InZnSr<sub>3</sub> (space group Cmcm, #63) was studied in DFT-r2SCAN, where its average Sr Bader charge equals 1.13 e, its average Zn Bader charge equals -1.42 e and its average In Bader charge equals -1.97 e.

Within DFT-r2SCAN, AgAsSe<sub>2</sub> (space group P4mm, #99) is found to have a shortest As–Se bond length of 2.34 Å and a shortest Ag–Se bond length of 2.66 Å.

NiBaH<sub>6</sub> (space group R-3m, #166) was studied in DFT-r2SCAN, where its electron mass m* in the basal (ab) plane equals 0.50 m_e and its effective mass of electrons along the crystallographic c axis equals 0.48 m_e.

CsSiB<sub>3</sub>O<sub>7</sub> (space group Pna2<sub>1</sub>, #33) was studied in DFT-r2SCAN, where its electron effective mass along the b axis equals 0.51 m_e, its m<sub>e</sub>* along a equals 0.52 m_e and its effective mass of electrons along the crystallographic c axis equals 0.58 m_e.